DFT results

## NaLiFe2O4 (space group Imma, No. 74)
r²SCAN results
magnetic moment per atom: 0.0 μ_B/atom

## TaSiC2 (space group P3m1, No. 156)
MACE-MPA-0 (machine-learned potential) results
mean atomic volume: 13 Å^3/atom

## Ta3Ge5 (space group P4/mmm)
PET-OMAD-S (machine-learned potential) results
mean atomic volume: 16 Å^3/atom

## ordered Zr0.2Ti0.8N (space group R-3m, No. 166)
MACE-MPA-0 (machine-learned potential) results
Voigt–Reuss–Hill shear modulus: 149.8 GPa
Young's modulus E in the Hill approximation: 375.3 GPa
C11: 442.7 GPa
C12: 144.0 GPa
C13: 169.6 GPa
C33: 424.9 GPa